Computed values

formula  system  functional  remark  minimum interatomic distance between C of the adsorbed molecule and W of the substrate surface [Å]  height of the precursor Mo atom above the topmost heavy atom of the undisturbed layer [Å]  sum of the Bader net atomic charges over the adsorbed molecule [e]
W(110) (clean surface)  Mo(CO)6 adsorbed on a full inhibitor layer of 2,2,6,6-tetramethyl-3,5-heptanedione (enol) (bound by Hthd → C11H19O2* + ½ H2; 1.3 per nm²), less one molecule per cell,, supercell area of 1.48 nm²  r2SCAN+rVV10  the adsorbed molecule has taken so much charge that it has all but reacted  2.02  -2.1  -3.46